Calculated properties

According to r²SCAN molecular dynamics, the recoil ejection of HCl from the surface of SiO₂(0001) (α-quartz) with 9.7 geminal silanols/nm², post-modified with 4.2 HCl/nm² (single trajectory, 0.381 eV kick to the whole HCl along the outward normal, not covalently bound, H 0.93 Å below the topmost atom, 1.44 nm² surface cell at 0 K) (remark: may be off, as the trajectory didn't conserve energy well) has a restoring force on the HCl group at t = 35.8 fs of 0.07 eV/Å, a restoring force on the HCl group at t = 74.8 fs of 0.07 eV/Å, a restoring force on the HCl group at t = 113.8 fs of 0.08 eV/Å, a restoring force on the HCl group at t = 157.3 fs of 0.08 eV/Å, a restoring force on the HCl group at t = 203.8 fs of 0.09 eV/Å and a restoring force on the HCl group at t = 254.8 fs of 0.06 eV/Å.